DFT results

Ge₅Si (P3m1, No. 156) by PBEsol on HSE06 bands + SOC (remark: doubtful) → μ_h (300 K, directional average) 1895 cm²/(V s), 300 K ab-plane hole mobility μ_h 2028 cm²/(V s), hole mobility along the c axis at room temperature 1628 cm²/(V s), hole mobility along the stress direction at room temperature 1628 cm²/(V s), mean transverse hole mobility μ_h (⊥ loading axis, T = 300 K) 2028 cm²/(V s)
LiTaPtZn (F4̄3m, No. 216) by PBEsol on HSE06 bands + SOC → μ_h (300 K, directional average) 357.3 cm²/(V s)
HfAuIn (F4̄3m, No. 216) by PBEsol on HSE06 bands + SOC (remark: doubtful) → μ_h (300 K, directional average) 87.50 cm²/(V s)
orthorhombic SnS (Pnma, No. 62) by PBEsol on HSE06 bands + SOC (remark: doubtful) → μ_h (300 K, directional average) 36.77 cm²/(V s), mobility of holes along the normal to the strained plane at room temperature 51.69 cm²/(V s); vs experiment: hole mobility = 90 cm²/(V s) (single crystal, 1e+18 carriers per cm³, 300 K, p-type)
SnSi3 (R3m), +0.8% biaxial strain in the (0001) plane by PBEsol on HSE06 bands + SOC (remark: doubtful: the k-mesh, or the interpolation on it, may be too coarse) → μ_h (300 K, directional average) 2578 cm²/(V s), mean in-plane hole mobility at room temperature (plane of strain) 3491 cm²/(V s), mobility of holes along the normal to the strained plane at room temperature 752.5 cm²/(V s)
AgGeP (R3m, No. 160) by PBEsol on HSE06 bands + SOC → μ_h (300 K, directional average) 437.0 cm²/(V s), 300 K ab-plane hole mobility μ_h 595.6 cm²/(V s), hole mobility along the c axis at room temperature 119.8 cm²/(V s)
tetragonal PbTiO₃, +3% (110) biaxial strain by PBEsol on HSE06 bands + SOC → μ_h (300 K, directional average) 49.02 cm²/(V s), mean in-plane hole mobility at room temperature (plane of strain) 42.38 cm²/(V s), mobility of holes along the normal to the strained plane at room temperature 62.32 cm²/(V s)
Ga3AlN4 (I-42m), -1.5% uniaxial strain along [001] by PBEsol on HSE06 bands + SOC (remark: doubtful) → μ_h (300 K, directional average) 58.68 cm²/(V s), hole mobility along the stress direction at room temperature 63.04 cm²/(V s), mean transverse hole mobility μ_h (⊥ loading axis, T = 300 K) 56.51 cm²/(V s)
InGa3N4 (Pmm2) by PBEsol on HSE06 bands + SOC (remark: doubtful) → μ_h (300 K, directional average) 73.20 cm²/(V s)
MoN₂ (P6₃/mmc, No. 194), under uniaxial strain of +1.6% in the [11̄00] direction by PBEsol on HSE06 bands + SOC → μ_h (300 K, directional average) 5869 cm²/(V s), hole mobility along the stress direction at room temperature 5679 cm²/(V s), mean transverse hole mobility μ_h (⊥ loading axis, T = 300 K) 5964 cm²/(V s)
TiSi₂C₃ (P3m1, No. 156), under 5 GPa pressure by PBEsol on HSE06 bands + SOC → μ_h (300 K, directional average) 100.3 cm²/(V s), hole mobility along the c axis at room temperature 50.53 cm²/(V s)
TiSiC₂ (R3m, No. 160), under 3 GPa pressure by PBEsol on HSE06 bands + SOC → μ_h (300 K, directional average) 53.61 cm²/(V s), 300 K ab-plane hole mobility μ_h 36.13 cm²/(V s), hole mobility along the c axis at room temperature 88.57 cm²/(V s)